| Formula | Space group | System | Method | Remark | Result |
|---|---|---|---|---|---|
| (101) surface of α-cristobalite SiO$_{2}$ with a single-silanol density of 4.9 nm⁻² | - | Cl atom (in Cl4Mo; bonded to Mo; accepting 2 H bonds from O; one of 2 alike) of the adsorbed product of the step O-H* + MoCl5 → O-MoCl4* + HCl, adsorbed at an areal density of 0.61/nm² | r2SCAN on r2SCAN+rVV10 geometries | the product may have lower forms | Bader effective charge of chlorine in the ground state -0.55 e; final-state partial charge on Cl from Bader analysis, including the charge of the core hole 0.07 e; Bader electron gain ΔN of the adsorbate in response to core ionization (overestimates the transferred charge) 0.17; initial-state Cl 2p3/2 CLS range over like atoms (max − min) 0.12 eV |
| bare GaN(10-10) | - | Cl atom (in Cl3Hf; bonded to Hf) of the adsorbed product of the step HfCl4 → HfCl3* + Cl*, coverage 1.01 per nm² | r2SCAN on r2SCAN+rVV10 geometries | the product may have lower forms | Bader effective charge of chlorine in the ground state -0.58 e; final-state partial charge on Cl from Bader analysis, including the charge of the core hole 0.11 e; Bader electron gain ΔN of the adsorbate in response to core ionization (overestimates the transferred charge) 0.29 |
| pristine molybdenum (110) substrate | - | Cl atom (bonded to 3 Mo of the surface) of the adsorbed product of the step TiCl4 → TiCl3* + Cl*, adsorbed at an areal density of 0.89/nm² | r2SCAN on r2SCAN+rVV10 geometries | the product may have lower forms | Bader effective charge of chlorine in the ground state -0.66 e; final-state partial charge on Cl from Bader analysis, including the charge of the core hole -0.12 e; Bader electron gain ΔN of the adsorbate in response to core ionization (overestimates the transferred charge) 0.51 |
| bare m-HfO$_{2}$($\bar{1}$11) surface | - | Cl atom (bonded to 2 Hf of the surface) of reacted Cl2 (split into Cl (on O) and Cl (on Hf)), adsorbed at an areal density of 0.76/nm² | r2SCAN on r2SCAN+rVV10 geometries | other products may be lower | Bader effective charge of chlorine in the ground state -0.70 e; final-state partial charge on Cl from Bader analysis, including the charge of the core hole 0.03 e; Bader electron gain ΔN of the adsorbate in response to core ionization (overestimates the transferred charge) 0.24 |
| amorphous Si3N4 with 4.3 NH2 and 4.3 NH per nm² | - | Cl atom (bonded to Si) of intact adsorbed SiH2Cl2, coverage 0.86 per nm² | r2SCAN on r2SCAN+rVV10 geometries | one small patch, and a learned potential made the glass; the surface is metastable, as it has a lower form | Bader effective charge of chlorine in the ground state -0.76 e; final-state partial charge on Cl from Bader analysis, including the charge of the core hole 0.01 e; Bader electron gain ΔN of the adsorbate in response to core ionization (overestimates the transferred charge) 0.13 |
| clean RuAl(110) surface | - | Cl atom (in Cl4Ta; bonded to Ta, and to 2 Ru of the surface) of reacted TaCl5 (split into Cl4Ta (on Al and Ru) and Cl (on Al and Ru)), adsorbed at an areal density of 1.00/nm² | r2SCAN on r2SCAN+rVV10 geometries | other products may be lower | Bader effective charge of chlorine in the ground state -0.56 e; final-state partial charge on Cl from Bader analysis, including the charge of the core hole -0.05 e; Bader electron gain ΔN of the adsorbate in response to core ionization (overestimates the transferred charge) 0.64 |
| clean NiAl(110) surface | - | Cl atom (bonded to 2 Al and Ni of the surface) of reacted SOCl2 (split into OS (on Al and Ni) and 2 × Cl (on Al and Ni)), adsorbed at an areal density of 1.08/nm² | r2SCAN on r2SCAN+rVV10 geometries | other products may be lower | Bader effective charge of chlorine in the ground state -0.76 e; final-state partial charge on Cl from Bader analysis, including the charge of the core hole -0.14 e; Bader electron gain ΔN of the adsorbate in response to core ionization (overestimates the transferred charge) 0.45 |
| hydroxyl-covered wurtzite-type ZnO(0001) bearing 5.6 bridge-bonded OH groups per square nanometer | - | Cl atom (in ClMoO2; bonded to Mo, and to Zn of the surface) of the adsorbed product of the step O-H* + MoO2Cl2 → O-MoO2Cl* + HCl, adsorbed at an areal density of 0.92/nm² | r2SCAN on r2SCAN+rVV10 geometries | the slab has an unscreened polarization field; the product may have lower forms | Bader effective charge of chlorine in the ground state -0.66 e; final-state partial charge on Cl from Bader analysis, including the charge of the core hole 0.03 e; Bader electron gain ΔN of the adsorbate in response to core ionization (overestimates the transferred charge) 0.27 |
| bare Cu(111) | - | Cl atom (bonded to B) of intact adsorbed BCl2, coverage 1.14 per nm² | r2SCAN on r2SCAN+rVV10 geometries | - | Bader effective charge of chlorine in the ground state -0.69 e; final-state partial charge on Cl from Bader analysis, including the charge of the core hole -0.08 e; Bader electron gain ΔN of the adsorbate in response to core ionization (overestimates the transferred charge) 0.66 |
| bare Ge(100), with buckled dimers (p(2×2)) | - | Cl atom (in Cl3Hf; bonded to Hf, and to Ge of the surface) of the adsorbed product of the step HfCl4 → HfCl3* + Cl*, coverage 0.78 per nm² | r2SCAN on r2SCAN+rVV10 geometries | the product may have lower forms | Bader effective charge of chlorine in the ground state -0.61 e; final-state partial charge on Cl from Bader analysis, including the charge of the core hole 0.01 e; Bader electron gain ΔN of the adsorbate in response to core ionization (overestimates the transferred charge) 0.37 |
| added chlorine atom in amorphous Ta$_{4}$N$_{5}$ | - | in one cell, at the highest saddle of the easiest endless path, with nearby atoms Ta 2.36, N 2.38, N 2.43, N 2.52, N 2.52, Ta 2.58, Ta 2.63, Ta 2.99 Å away | DFT-r2SCAN | a learned potential made the glass | QTAIM charge on Cl -0.63 e; approximate partial atomic volume of chlorine 13.9 Å3; largest displacement of any host atom (here N) 0.78 Å |
| Ru(0001)-p(2×2)-O (θ = 1/4, hcp sites) | - | Cl atom (in Cl4Mo; bonded to Mo) of reacted MoCl5 (split into Cl4Mo (on Ru) and Cl (on Ru)), adsorbed at an areal density of 0.99/nm² | r2SCAN on r2SCAN+rVV10 geometries | other products may be lower | Bader effective charge of chlorine in the ground state -0.48 e; final-state partial charge on Cl from Bader analysis, including the charge of the core hole 0.02 e; Bader electron gain ΔN of the adsorbate in response to core ionization (overestimates the transferred charge) 0.90 |
| clean MgO(100) surface | - | Cl atom (bonded to Zr, and to Mg of the surface; one of 4 alike) of intact adsorbed ZrCl4, adsorbed at an areal density of 0.71/nm² | r2SCAN on r2SCAN+rVV10 geometries | a bond of the surface opens | Bader effective charge of chlorine in the ground state -0.70 e; final-state partial charge on Cl from Bader analysis, including the charge of the core hole 0.02 e; Bader electron gain ΔN of the adsorbate in response to core ionization (overestimates the transferred charge) 0.15 |
| bare AlN(10-10) | - | Cl atom (in AlCl2; bonded to Al) of reacted AlCl3 (split into AlCl2 (on Al and N) and Cl (on Al)), coverage 1.08 per nm² | r2SCAN on r2SCAN+rVV10 geometries | other products may be lower | Bader effective charge of chlorine in the ground state -0.82 e; final-state partial charge on Cl from Bader analysis, including the charge of the core hole -0.02 e; Bader electron gain ΔN of the adsorbate in response to core ionization (overestimates the transferred charge) 0.18 |
| pristine (0001) facet of α-phase Al$_{2}$O$_{3}$ | - | Cl atom (in Cl3Ge; bonded to Ge, and to Al of the surface) of reacted GeCl4 (split into Cl3Ge (on Al and O) and Cl (on Al)), adsorbed at an areal density of 0.73/nm² | r2SCAN on r2SCAN+rVV10 geometries | other products may be lower | Bader effective charge of chlorine in the ground state -0.57 e; final-state partial charge on Cl from Bader analysis, including the charge of the core hole 0.07 e; Bader electron gain ΔN of the adsorbate in response to core ionization (overestimates the transferred charge) 0.20 |
| clean Cu$_{2}$O(111) surface | - | Cl atom (in Cl3Hf; bonded to Hf) of the adsorbed product of the step HfCl4 → HfCl3* + Cl*, adsorbed at an areal density of 0.81/nm² | r2SCAN on r2SCAN+rVV10 geometries | another termination may be more stable; the surface is metastable, as it has a lower form; the product may have lower forms | Bader effective charge of chlorine in the ground state -0.63 e |
| monoclinic HfO$_{2}$(010) film with W(110) top and bottom electrodes and 5.6 × 10¹⁴ cm⁻² of extra oxygen | - | added Cl atom (bonded to 2 W at 2.57 to 2.58 Å and 2 Hf at 2.74 to 2.96 Å; 2.1 Å into the monoclinic HfO2(010) from the electrode's outer plane) at Cl on O's site (2.1 Å into the monoclinic HfO2(010) from the electrode's outer plane) in a stack | DFT-r2SCAN | one small model of the interface; includes a wider rearrangement of the stack; atoms move off their sites | Bader atomic charge Q$_{B}$(Cl) in the electronic ground state -0.75 e; number of screening electrons drawn onto the core-hole atom in states within roughly 1 eV of the Fermi energy 0.01 |
| ScAl | Pm-3m | Cl trapped at a vacancy of Al, Cl next to 1 Al and 4 Sc | DFT-r2SCAN | - | net Bader charge of chlorine -1.15 e; volume of the Cl atom's Bader basin 20.8 Å3 |
| clean (100) surface of silicon with p(2×2) ordering of buckled dimers | - | Cl atom (in C2H6ClSi; bonded to Si) of reacted SiMe2Cl2 (split into C2H6ClSi (on Si) and Cl (on Si)), adsorbed at an areal density of 0.85/nm² | r2SCAN on r2SCAN+rVV10 geometries | other products may be lower | Bader effective charge of chlorine in the ground state -0.78 e; final-state partial charge on Cl from Bader analysis, including the charge of the core hole -0.02 e; Bader electron gain ΔN of the adsorbate in response to core ionization (overestimates the transferred charge) 0.44 |
| bare m-ZrO$_{2}$($\bar{1}$11) surface | - | Cl atom (bonded to 2 Zr of the surface; one of 2 alike) of the adsorbed product of the step HfCl3* → HfCl2* + Cl* (earlier: HfCl4 dissociates at its bond to Cl), adsorbed at an areal density of 0.75/nm² | r2SCAN on r2SCAN+rVV10 geometries | the product may have lower forms | Bader effective charge of chlorine in the ground state -0.70 e; final-state partial charge on Cl from Bader analysis, including the charge of the core hole 0.03 e; Bader electron gain ΔN of the adsorbate in response to core ionization (overestimates the transferred charge) 0.21 |
| cubic TiN (titanium mononitride) | Fm$\bar{3}$m | Cl_N at the unstable stacking fault along the 1/2[1$\bar{1}$0] slip path on (110) | DFT-r2SCAN | - | Bader charge of Cl at the site nearest the fault plane -0.89 e; nearest-neighbour distance of Cl at the site closest to the fault plane 2.25 Å; Bader charge on Cl in the bulk-like region far from the fault -0.87 e; nearest-neighbor distance of Cl far from the fault 2.346 Å; relaxation volume at a bulk-like site far from the fault plane 12.0 Å3 |
| bare Ir(111) | - | Cl atom (bonded to Si) of intact adsorbed SiCl4, coverage 0.98 per nm² | r2SCAN on r2SCAN+rVV10 geometries | at best metastable, as a reacted form is lower | Bader effective charge of chlorine in the ground state -0.71 e |
| pristine tungsten (110) substrate | - | Cl atom (in Cl3W; bonded to W) of reacted WCl5 (split into Cl3W (on W) and 2 × Cl (on W)), adsorbed at an areal density of 0.88/nm² | r2SCAN on r2SCAN+rVV10 geometries | other products may be lower | Bader effective charge of chlorine in the ground state -0.58 e; final-state partial charge on Cl from Bader analysis, including the charge of the core hole 0.00 e; Bader electron gain ΔN of the adsorbate in response to core ionization (overestimates the transferred charge) 0.86 |
| clean GaAs(110) surface | - | Cl atom (in ClH2Si; bonded to Si) of reacted SiH2Cl2 (split into ClH2Si (on As) and Cl (on Ga)), adsorbed at an areal density of 0.74/nm² | r2SCAN on r2SCAN+rVV10 geometries | other products may be lower | Bader effective charge of chlorine in the ground state -0.75 e; final-state partial charge on Cl from Bader analysis, including the charge of the core hole -0.03 e; Bader electron gain ΔN of the adsorbate in response to core ionization (overestimates the transferred charge) 0.45 |